{"formula": "Mn22CoB6", "sg": "C2", "xc": "r2SCAN", "theoretical VBM–CBM gap [eV]": 0.00}
{"formula": "Bi2Nb4O13", "sg": "C2, monoclinic", "xc": "r2SCAN+rVV10", "theoretical VBM–CBM gap [eV]": 2.73}
{"formula": "NaAlH4", "sg": "Imma, orthorhombic", "xc": "HSE06", "theoretical VBM–CBM gap [eV]": 5.49}
{"formula": "Ba2Ga2Se5", "sg": "C2/c, monoclinic", "xc": "r2SCAN", "theoretical VBM–CBM gap [eV]": 2.49}
{"formula": "Zn2SnGeP4", "sg": "I-4, tetragonal", "xc": "r2SCAN", "theoretical VBM–CBM gap [eV]": 1.40}
{"formula": "Tl9BiTe6", "sg": "I4/m, tetragonal", "xc": "HSE06", "theoretical VBM–CBM gap [eV]": 0.77}
{"formula": "Sc2SnSiSe6", "sg": "P63/mcm", "xc": "r2SCAN+rVV10", "remark": "without spin-orbit coupling", "theoretical VBM–CBM gap [eV]": 0.07}
{"formula": "beta-KrF2", "xc": "HSE06", "theoretical VBM–CBM gap [eV]": 4.90}